Calculations on Fe$_7$GaAl$_4$(10$\bar{1}$0) surface (space group P$\bar{3}$m1, No. 164) (3.5 Å thick film) with HISS yield a work function of 4.15 eV.
Calculations on the (110) surface of HfTiAuCu (space group P4mm) (9.3 Å film) with HISS yield a work function of 4.52 eV.
Calculations on ScPd$_3$Au$_3$(0001) surface (space group R$\bar{3}$, No. 148) (9.3 Å thick film) with DFT-r2SCAN yield a work function of 4.80 eV.
With optB88-vdW, we obtain for TaMo$_3$C$_2$N$_2$(11$\bar{2}$0) surface (space group P$\bar{6}$m2, No. 187) (5.8 Å thick film) a work function of 4.33 eV.
With vdW-DF3-opt1, we obtain for Zr$_4$CoGa(101) surface (space group P4/mcc, No. 124) (6.2 Å thick film) a work function of 3.85 eV.
Calculations on the (110) surface of ScZrP2 (space group P4/mmm) (5.2 Å film) with LDA+SOC (remark: doubtful) yield a work function of 4.07 eV.
Calculations on a (001) slab of WPd$_4$ (slab thickness of about 8 Å) with DFT (LDA) yield a work function of 5.26 eV.
Calculations on SrAgIn(10$\bar{1}$0) surface (space group P$\bar{6}$2m, No. 189) (20.2 Å thick film) with EV93 yield a work function of 2.29 eV.
Calculations on the (010) surface of Cs3NaTe4 (space group Immm) (16.1 Å film) with mTASK yield a work function of 3.02 eV.
Calculations on Cd$_4$SnSe$_5$(110) surface (space group I4/mmm, No. 139) (11.4 Å thick film) with DFT-PBEsol (remark: doubtful) yield a work function of 4.58 eV.
With AM05, we obtain for TaCo(010) surface (space group Cmcm, No. 63) (8.3 Å thick film) a work function of 3.45 eV.
Calculations on La$_2$Pd$_2$Sn(101) surface (space group P4/mbm, No. 127) (12.2 Å thick film) with DFT-PBEsol yield a work function of 2.99 eV.